Computed values

A neutral nitrogen-site vacancy (site 1 of 4) in GeSi2N4 in P2_1/m (supercell size: 28 atoms) was studied in DFT-LDA (remark: doubtful), where its M_tot per cell equals 0.291 μ_B and its maximum local spin moment equals 0.115 μ_B.
Within AM05, a neutral native germanium interstitial in diamond-cubic germanium (supercell size: 32 atoms) (remark: doubtful) is found to have a M_tot per cell of 0.005 μ_B.
Within DFT (PBEsol), a ruthenium dopant on a tantalum site (6-fold site) in MgTiTa2O8 in P2 (site fraction 1/4) is found to have a M_tot per cell of 3 μ_B.
A neutral Ga-on-P antisite in Ga3AlPAs3 in Pm (32-atom cell) was studied in PBE+D3(BJ) (remark: doubtful), where its M_tot per cell equals 0.293 μ_B and its maximum local spin moment equals 0.099 μ_B.